DFT results

DFT-r2SCAN predicts that Ti4GeSi3 [P2_1/m, #11] has a mean on-site interatomic force constant (IFC) for Ti of 183 N/m, a mean on-site interatomic force constant (IFC) for Ge of 199 N/m and a mean on-site interatomic force constant (IFC) for Si of 203 N/m.

r²SCAN+U predicts that Fe2(PO4)3 [R-3c, #167] has a mean on-site interatomic force constant (IFC) for Fe of 164 N/m, a mean on-site interatomic force constant (IFC) for P of 701 N/m and a mean on-site interatomic force constant (IFC) for O of 304 N/m.

DFT-r2SCAN predicts that ZnMnGa4S8 [P-4, #81] has a mean on-site interatomic force constant (IFC) for Zn of 102 N/m, a mean on-site interatomic force constant (IFC) for Mn of 119 N/m, a mean on-site interatomic force constant (IFC) for Ga of 185 N/m and a mean on-site interatomic force constant (IFC) for S of 152 N/m.

r²SCAN+U predicts that TiNbO4 [C2/m, #12] has a mean on-site interatomic force constant (IFC) for Ti of 270 N/m, a mean on-site interatomic force constant (IFC) for Nb of 510 N/m and a mean on-site interatomic force constant (IFC) for O of 208 N/m.